{"compound": "BaCdBiH", "space_group": "P4/nmm", "system": "on the lattice of BaCdBiF", "method": "SevenNet-l3i5 (machine-learned potential)", "elastic constant C44 [GPa]": 1.23, "Poisson's ratio (Hill average)": 0.429, "longitudinal speed of sound in a polycrystal [km/s]": 2.393, "transverse speed of sound in a polycrystal [km/s]": 0.842, "elastic Debye temperature [K]": 93.99}
{"compound": "PuRuB4", "space_group": "Cmmm", "system": "+2% uniaxial strain along [010]", "method": "HSE06", "remark": "not the ground state", "net moment [μB per atom]": 0.8}
{"compound": "PdCrS4", "space_group": "P2/m", "method": "PBEsol+SOC", "net moment [μB per atom]": 0.4}
{"compound": "TiCo4Cu3", "space_group": "I4/mmm", "system": "at 9 GPa", "method": "GGA-PBEsol", "volume [Å³ per atom]": 11}
{"compound": "Nb11Mo", "space_group": "Immm", "system": "on the lattice of V11Mo", "method": "SOGGA11", "density of states within about 0.4 eV of the Fermi level [states/eV per atom]": 0.962}
{"compound": "C2N2S", "space_group": "Cmce", "method": "mTASK", "mean electron mass [electron masses]": 1.44}
{"compound": "La6Pt2Au", "space_group": "P-31m", "method": "BLYP", "calculated band gap [eV]": 0.0}
{"compound": "Cd2LuSbO6", "space_group": "C2/m", "system": "on the lattice of Ca2LuSbO6", "method": "PBE0", "onset of strong absorption (10 per μm) [eV]": 4.734, "reflectance at 589 nm [%]": 10.58, "refractive index at 589 nm": 1.964, "extinction coefficient at 589 nm": 0.000, "refractive index at 193 nm": 2.237, "extinction coefficient at 193 nm": 0.377}